Ba₅Sb₂O₂ [P4/mmm]
functional: HSE06 with spin–orbit coupling
thermopower S (undoped, T = 300 K): 13 μV K⁻¹

BaSr₂Te₃ [P3̄m1]
functional: HSE06 with spin–orbit coupling
thermopower S (undoped, a direction, 900 K): -326 μV K⁻¹
Seebeck coefficient along c at zero doping and T = 900 K: -306 μV K⁻¹

beryllium diphosphide [P4₁2₁2]
functional: r2SCAN with spin–orbit coupling
thermopower S (undoped, T = 900 K): -19 μV K⁻¹

YPtGe₂ [Immm]
functional: HSE06 with spin–orbit coupling
Seebeck coefficient along c at zero doping and T = 300 K: -5 μV K⁻¹
Seebeck coefficient along c at zero doping and T = 600 K: -5 μV K⁻¹
Seebeck coefficient along c at zero doping and T = 900 K: -1 μV K⁻¹

AgBi₂Se₃Cl [P2₁/m]
functional: HSE06 with spin–orbit coupling
thermopower S (undoped, T = 600 K): 5 μV K⁻¹

Bi₂Sn₃Se₆ [R3̄m]
functional: HSE06 with spin–orbit coupling
Seebeck coefficient along c at zero doping and T = 300 K: 194 μV K⁻¹
Seebeck coefficient along c at zero doping and T = 600 K: 225 μV K⁻¹
Seebeck coefficient along c at zero doping and T = 900 K: 223 μV K⁻¹

21H-silicon carbide [P3m1]
functional: r2SCAN with spin–orbit coupling
thermopower S (undoped, a direction, 900 K): -723 μV K⁻¹

Ta₃AlC₂ [P6₃/mmc]
functional: HSE06 with spin–orbit coupling
Seebeck coefficient along c at zero doping and T = 300 K: 9 μV K⁻¹
Seebeck coefficient along c at zero doping and T = 600 K: 9 μV K⁻¹
Seebeck coefficient along c at zero doping and T = 900 K: 3 μV K⁻¹

CuInSeS [I2₁2₁2₁]
functional: HSE06 with spin–orbit coupling
thermopower S (undoped, a direction, 600 K): -587 μV K⁻¹
thermopower S (undoped, a direction, 900 K): -374 μV K⁻¹
b-axis Seebeck coefficient αb (undoped, T = 600 K): -591 μV K⁻¹
b-axis Seebeck coefficient αb (undoped, T = 900 K): -376 μV K⁻¹
Seebeck coefficient along c at zero doping and T = 600 K: -566 μV K⁻¹
Seebeck coefficient along c at zero doping and T = 900 K: -360 μV K⁻¹

Al2CO [R-3m]
functional: r2SCAN with spin–orbit coupling
remark: The undoped crystal's own electrons and holes change the coefficient by 10 μV/K or more up to 10¹⁸ per cm³ at 900 K, and the second set's often at heavier doping and lower temperature too. Those values hang on the gap, and on giving electrons and holes the same relaxation time. r2SCAN usually makes a gap too narrow. HSE06 gives these bands a gap of 1.76 eV
thermopower S (undoped, a direction, 600 K): -198 μV K⁻¹
Seebeck coefficient along c at zero doping and T = 600 K: -1089 μV K⁻¹

K4P3 [Cmcm]
functional: r2SCAN with spin–orbit coupling
remark: The undoped crystal's own electrons and holes change the coefficient by 10 μV/K or more up to 10²¹ per cm³ at 300 K, up to 10²¹ at 600 K and up to 10²¹ at 900 K, and the second set's often at heavier doping and lower temperature too. Those values, of which some even have their sign reversed, hang on the overlap, and on giving electrons and holes the same relaxation time. r2SCAN can close a real gap. HSE06 gives these bands no gap
thermopower S (undoped, T = 300 K): 2 μV K⁻¹
thermopower S (undoped, T = 600 K): 3 μV K⁻¹

In2MoO6 [P42/mnm]
functional: r2SCAN with spin–orbit coupling
remark: The undoped crystal's own electrons and holes change the coefficient by 10 μV/K or more up to 10¹⁸ per cm³ at 900 K, and the second set's often at heavier doping and lower temperature too. Those values hang on the gap, and on giving electrons and holes the same relaxation time. r2SCAN usually makes a gap too narrow. HSE06 gives these bands a gap of 2.32 eV
thermopower S (undoped, T = 600 K): -651 μV K⁻¹

Rb₂Au₃Tl [Pmma]
functional: HSE06 with spin–orbit coupling
Seebeck coefficient along c at zero doping and T = 300 K: -9 μV K⁻¹

KSmTe₂ [R3̄m]
functional: r2SCAN with spin–orbit coupling
thermopower S (undoped, a direction, 600 K): 88 μV K⁻¹

Bi₃W₂SbO₁₂ [P1]
functional: r2SCAN with spin–orbit coupling
thermopower S (undoped, T = 900 K): -895 μV K⁻¹

zirconium diphosphide [Pnma]
functional: HSE06 with spin–orbit coupling
thermopower S (undoped, T = 300 K): -1 μV K⁻¹